Calculated properties

We ran r2SCAN on Ba2BiPuO6 in C2/m and found that its mean atomic volume is 16.9 Å³ per atom.
We ran r2SCAN on rhodium palladium boride (Rh3PdB2) in C2/m, monoclinic and found that its spectral reflectance R(λ) at 450 nm is 49 %, its spectral reflectance R(λ) at 550 nm is 57 %, its spectral reflectance R(λ) at 633 nm is 62 % and its spectral reflectance R(λ) at 650 nm is 63 %.
When the Rb-Na-Zn-Bi compound Rb2NaZnBi2 in Ibam, orthorhombic is calculated with r2SCAN+rVV10, the unscreened plasma frequency is 1.35 eV, the RMS Fermi velocity is 2.18 ×10⁵ m/s, the ρ0 × λ is 64.6 ×10⁻¹⁶ Ω m², the smallest intraband plasma frequency is 0.68 eV, the ωp,max is 1.59 eV and the ρ0λ along the best axis is 45.3 ×10⁻¹⁶ Ω m².
When GeO2 in P6322, hexagonal is calculated with r2SCAN, the electron occupation of the 4s subshell per germanium atom is 0.5, the occupied Ge 4s band center relative to the valence band maximum is -7.55 eV, the electron occupation of the 4p subshell per germanium atom is 0.9, the occupied Ge 4p band center relative to the valence band maximum is -3.93 eV, the electron occupation of the 2p subshell per oxygen atom is 5.1 and the occupied O 2p band center relative to the valence band maximum is -2.02 eV.
When C9H7ClN2 in P-1 is calculated with r2SCAN+rVV10, the E_f is -0.03 eV atom⁻¹.
When the Sc-Ag-In compound Sc2Ag3In3 in Pmmm, orthorhombic is calculated with r2SCAN, the dNN(Ag–In) is 3.02 Å, the dNN(Sc–Ag) is 3.03 Å and the dNN(Sc–In) is 3.07 Å.
We ran r2SCAN on silver hafnium sulfide (AgHf4S8) in F-43m, cubic and found that its ε1 at 633 nm is 8.3 and its dielectric loss factor ε″ at 633 nm wavelength is 0.65.
We ran r2SCAN+U on AcCrAsO6 in C2, monoclinic and found that its effective mass of electrons is 31.00 m_e.
When C17H16ClNO2 in P-1, triclinic is calculated with r2SCAN+rVV10, the electron occupation of the 2p subshell per carbon atom is 2.8, the occupied C 2p band center relative to the valence band maximum is -4.88 eV, the electron occupation of the 1s subshell per hydrogen atom is 0.7, the occupied H 1s band center relative to the valence band maximum is -5.41 eV, the electron occupation of the 2p subshell per oxygen atom is 4.5 and the occupied O 2p band center relative to the valence band maximum is -3.99 eV.
When lithium neptunium hafnium sulfide (LiNpHfS4) in Imma, orthorhombic is calculated with HSE06, the calculated minimum direct energy gap is 0.60 eV.
We ran r2SCAN+U on Co3O2F4 in P-1 and found that its electron occupation of the 3d subshell per cobalt atom is 6.9, its occupied Co 3d band center relative to the valence band maximum is -4.08 eV, its electron occupation of the 2p subshell per oxygen atom is 5.0, its occupied O 2p band center relative to the valence band maximum is -3.05 eV, its electron occupation of the 2p subshell per fluorine atom is 5.7 and its occupied F 2p band center relative to the valence band maximum is -4.69 eV.
We ran HSE06 on potassium lithium praseodymium fluoride (K5Li2PrF10) in Pnma, orthorhombic (remark: 4f levels left out) and found that its calculated Eg is 8.81 eV.
We ran r2SCAN on B33 ZrNi and found that its Im ε_inter at ħω = 3 eV is 18 and its Im ε_inter at ħω = 5 eV is 9.6.
We ran r2SCAN+U on copper manganese oxide (CuMn4O8) in C2/m, monoclinic and found that its principal EFG component Vzz at the Cu site is -14.5 ×10²¹ V/m², its asymmetry parameter of the electric field gradient at Cu is 0.07, its size of the Cu NMR quadrupolar coupling CQ is 77.1 MHz and its Cu NQR frequency ν_NQR (highest line) is 38.6 MHz.
We ran r2SCAN on orthorhombic Cu4SnS4 and found that its electron occupation of the 3d subshell per copper atom is 9.8, its DOS-weighted average of E − EF over occupied Cu 3d states is -2.38 eV, its electron occupation of the 5s subshell per tin atom is 1.3, its DOS-weighted average of E − EF over occupied Sn 5s states is -8.82 eV, its electron occupation of the 5p subshell per tin atom is 1.9 and its electron occupation of the 3p subshell per sulfur atom is 4.8.
We ran r2SCAN on yttrium silver carbide (Y4AgC2) in Cmcm, orthorhombic and found that its electron occupation of the 4d subshell per yttrium atom is 1.9, its electron occupation of the 4d subshell per silver atom is 9.7, its DOS-weighted average of E − EF over occupied Ag 4d states is -5.30 eV, its electron occupation of the 2p subshell per carbon atom is 3.4 and its DOS-weighted average of E − EF over occupied C 2p states is -1.53 eV.